DFT results

We ran HSE06 on θ-CuAl2 [I4/mcm] (remark: not checked against measurements) and found that its Sharvin conductance per unit area through the (001) plane is 1.12 ×10¹⁵ S/m², its Sharvin conductance per unit area through the (100) plane is 0.948 ×10¹⁵ S/m², its Sharvin conductance per unit area through the (110) plane is 0.903 ×10¹⁵ S/m², its Sharvin conductance per unit area through the (101) plane is 0.992 ×10¹⁵ S/m², its Sharvin conductance per unit area through the (111) plane is 0.985 ×10¹⁵ S/m² and its direction-averaged specific Sharvin conductance is 0.974 ×10¹⁵ S/m². We ran r2SCAN+rVV10 on Hf0.5Zr0.5O2 in the polar orthorhombic Pca2_1 structure doped with Si at 3.12% of cation sites and containing uncompensated O vacancies at 1.56% of O sites (zero pressure, one Zr16Hf15SiO63 SQS) and found that its average Born effective charge of Si is 2.73 e, its average Born effective charge of Hf is 5.27 e, its average Born effective charge of Zr is 5.33 e and its average Born effective charge of O is -2.65 e. When the gas-phase reaction P(NEt2)3 + NH3 → P(NH2)(NEt2)2 + HNEt2 is calculated with transition-state theory on PBE0-D3(BJ) (remark: not checked against measurements; the barrier from the reactants' complex may be much higher), the log10 of the effective first-order rate constant in s⁻¹ for 100 Pa of coreactant at 200 °C is -21.5, the log10 of the effective first-order rate constant in s⁻¹ for 100 Pa of coreactant at 300 °C is -17.3 and the log10 of the effective first-order rate constant in s⁻¹ for 100 Pa of coreactant at 400 °C is -14.4. We ran r²SCAN on the Σ15 (5-12)[11-2] symmetric tilt grain boundary in L12 Al3Sc (remark: not checked against measurements) and found that its grain boundary energy is 1.057 J m⁻² and its excess volume per unit area is 0.44 Å. When the reaction N-H* + SiMe3Cl → N-SiMe3* + HCl (first ligand exchange) on β-Si3N4(0001) bearing 6.0 NH2 groups and 6.0 NH groups per nm² (surface supercell of 1.50 nm²) is calculated with RPBE//r2SCAN+rVV10 (remark: not checked against measurements), the energy of adsorption before reaction, with negative values for bound states is 0.16 eV, the reaction energy ΔE, separated reactants → separated products is 0.99 eV, the E_rxn with the gaseous product still adsorbed, relative to the separated reactants is 1.09 eV and the desorption energy of the gaseous product is -0.09 eV. When an isolated neutral Kr–Hg atom pair (lowest electronic state found, relative to the separated-atom limit) is calculated with scalar-relativistic MP2 (remark: not checked against measurements), the interaction energy ΔE_int at 1.1 Å is 162.3 eV, the interaction energy ΔE_int at 1.2 Å is 106.6 eV, the interaction energy ΔE_int at 1.3 Å is 71.37 eV, the interaction energy ΔE_int at 1.4 Å is 48.52 eV, the interaction energy ΔE_int at 1.5 Å is 33.40 eV and the interaction energy ΔE_int at 1.6 Å is 23.24 eV. We ran B2GP-PLYP-D3(BJ)//ωB97X-D3(BJ) on gaseous SeHMe (name: hydrido(methyl)selenium) (remark: not checked against measurements; not a one-electron transition, so may not be a spectrum's first strong band; the ion is at best metastable) and found that its anion VDE (anion is a weakly bound complex of fragments) is 1.99 eV. When the solute element W at the (111)-oriented free surface of copper [#225] (unreconstructed vicinal (557), A-type steps, 12.4 Å terraces, W adatom attached to the step, one per 7.6 Å of step length) is calculated with PBEsol, the local magnetic moment on W is 1.5 μ_B. We ran r2SCAN+rVV10 on HBr-adsorbed a-InGaZnO4 (7.7 HBr/nm², initially bare surface) (cell area 1.16 nm²) (remark: a rebuilt layer, which a real surface needn't reach; one patch of a glass that a learned potential made) and found that its mean q_Bader(Zn) before modification, lifted surface Zn bonded to 3 added Br atoms is 1.28 e, its mean Bader charge after the modification, lifted surface Zn bonded to 3 Br of the added atoms is 1.12 e, its mean d(Zn–O) of intact back bonds before modification (lifted surface Zn bearing 3 added Br) is 1.822 Å and its mean intact Zn–O back-bond length after modification for a raised surface Zn atom bound to 3 added Br is 1.909 Å. When bond scission in a free Ru(C4H6)(CO)3 molecule to form Ru(C4H6)(CO)2 and CO (ligand: butadiene) is calculated with ωB97M-V//ωB97X-D3(BJ) (remark: not checked against measurements), the bond dissociation energy (BDE) at 0 K is 1.62 eV. When gaseous MoMe(CO) (name: carbonyl(methyl)molybdenum) is calculated with ωB97M-V//ωB97X-D3(BJ) (remark: not checked against measurements; a ground state's spin is unsure), the adiabatic electron affinity is 0.80 eV and the negative-ion vertical detachment energy is 1.12 eV. When an O atom (neighbours Zn at 1.97 Å (which has 4 O), Zn at 2.02 Å (5 O), In at 2.13 Å (3 O), Ga at 2.13 Å (5 O); 3.03 Å from the defect) at an O vacancy (charge +1; the missing O was bonded to 1 In, 2 Ga and 1 Zn; nearest metals In at 1.8 Å, Ga at 2.1 Å, Zn at 2.1 Å, Ga at 2.2 Å and In at 3.8 Å) in amorphous indium gallium zinc oxide with an atomic ratio of In:Ga:Zn = 3:1:2 is calculated with r²SCAN (remark: not checked against measurements; a learned potential made the glass; it may ionize in a larger cell; this form is never the stable one in HSE06), the isotropic component of the ¹⁷O hyperfine tensor is -42.3 MHz, the principal ¹⁷O HFCC (smallest in magnitude) is -32.5 MHz, the ¹⁷O hyperfine coupling A_yy (intermediate-magnitude principal value) is -32.9 MHz and the ¹⁷O HFC tensor principal value of greatest magnitude is -61.5 MHz. We ran rev-vdW-DF2 on the reaction CH3CO* → CH3C* + O* on Ru/Si-terminated CsCl-type RuSi(110) (remark: not checked against measurements) and found that its ΔE_rxn (species adsorbed separately) is -0.20 eV. When randomly distributed substitutional O on N sites in ditantalum nitride [#164] (c = 12.1/100 per lattice site, or 36% relative to N sites only) is calculated with PBEsol (remark: a cell changed shape, which a film might not allow), the mass density is 16.0 g/cm³ and the volumetric strain with respect to the ideal crystal with an equal number of sites (error bar of at least 0.5 percentage points) is -1.0 %. We ran r2SCAN+rVV10 on the reaction O-H* + RuO4 → O-RuO3(OH)* at a full inhibitor layer of benzotriazole (bound by benzotriazole + OH* → C6H4N3* + H2O; 2.1 per nm²), less one molecule per cell, on amorphous SiO2 with 4.1 OH per nm² (1.45 nm² cell) (remark: not checked against measurements; one patch of a glass that a learned potential made; the reference layer relaxed to a lower form; the slab has a lower form) and found that its transition-state energy relative to the separated reactants is 0.81 eV, its activation energy E_a referenced to the adsorbed state is 1.30 eV, its shift of the transition-state energy by the inhibitor, inhibited less uninhibited surface, each at its best site is 0.17 eV and its reaction energy from the separated reactants to the adsorbed products is 0.59 eV. We ran B2GP-PLYP-D3(BJ)//ωB97X-D3(BJ) on the gas-phase dissociative electron attachment e⁻ + MoO2F → MoO2 + F⁻ (remark: not checked against measurements) and found that its thermodynamic threshold (T = 0 K) is 2.52 eV. We ran r²SCAN on tetragonal (P42/nmc) Hf0.5Zr0.5O2 with Ba on 3.12% of the cation sites and compensating vacancies on 1.56% of the O sites (clamped to the polar phase's (111) plane at +3% biaxial strain, in its own lowest orientation, one quasi-random Zr16Hf15BaO63 cell) (remark: the same calculation in r2SCAN+rVV10 missed its lab check; the tetragonal cell is distorted, and is tetragonal only on average) and found that its mean static dielectric constant at fixed strain is 29.2, its static κ normal to the film at fixed strain, fourfold axis about 55° off the film normal is 25.0, its smallest eigenvalue of the static ε_r tensor at zero strain change is 24.6, its median principal value of the static relative permittivity tensor, constant strain is 26.9 and its largest eigenvalue of the static dielectric tensor at fixed strain is 35.9. We ran optB88-vdW//rev-vdW-DF2 on cyclo[C(CH2)CHCHCHCH] adsorbed on Pt(111) (remark: the same calculation in rev-vdW-DF2 missed its lab check on binding energies) and found that its free energy of adsorption with harmonic vibrational contributions at 200 °C and 10 Pa is -1.70 eV, its free energy of adsorption with harmonic vibrational contributions at 300 °C and 10 Pa is -1.40 eV and its free energy of adsorption with harmonic vibrational contributions at 400 °C and 10 Pa is -1.11 eV. When AbC AcB-stacked antiparallel bilayer SnSe2 (1 GPa out-of-plane compression, bottom-to-top site notation, anions capitalized) is calculated with optB86b-vdW (remark: not checked against measurements; sensitive to the choice of valence shells), the d_int (distance between the layers' facing atomic planes) is 2.739 Å. We ran r2SCAN+rVV10 on one Na atom on free-standing monolayer GaS with one S vacancy in the upper face (remark: this method missed its lab check) and found that its E_b at the lowest-energy site, relative to the free atom (positive = bound) is 1.94 eV, its energy at the penetration transition state, referenced to the free atom is 1.34 eV, its energy change on moving one Na atom from the bulk to its most stable site is -0.80 eV, its energy of the penetration transition state referenced to bulk Na is 2.47 eV, its lowest-energy-site energy with respect to an adatom on the pristine monolayer is -1.07 eV and its energy change from an adatom on the pristine sheet to the transition state for crossing the sheet is 2.20 eV. When the gas-phase ion-pair process e⁻ + ZrF2(OH)2 → ZrF2(OH)⁺ + OH⁻ + e⁻ is calculated with PBE0-D3(BJ)//ωB97X-D3(BJ) (remark: not checked against measurements), the thermodynamic threshold (T = 0 K) is 11.09 eV. When RhH2Cl → RhHCl + H (gas phase) is calculated with CCSD(T)//ωB97X-D3(BJ) (remark: not checked against measurements; a species has a lower, rearranged form), the bond dissociation energy (BDE) at 0 K is 2.81 eV. We ran DLPNO-CCSD(T)/CBS//B3LYP-D4 plus ωB97M-V/SMD solvation on the aqueous oxidation of the Si-H bond of Si(SiH3)(CH3)(OH)-H (a cluster model of silicon with carbon) by H2O2 (3 extra explicit H2O, [etchant] = 1 M, multistep oxidation pathway) (remark: this method missed its lab check; the change with temperature is unreliable) and found that its log₁₀(k_TST/s⁻¹) per bond (80 °C, [etchant] = 1 M) is -7.4. We ran ωB97X-D3(BJ) on the gas-phase reaction SiCl3(CH2CH2CH3) + Si(NH2)4 → SiCl2(NH2)(CH2CH2CH3) + SiCl(NH2)3 (second reactant: a molecular model of an amino group; surface modeled: silicon nitride) and found that its ΔS of reaction at 1 bar and 298 K is 30.3 J/(mol K) and its reaction zero-point energy change ΔE_ZPE is -2.5 kJ mol⁻¹.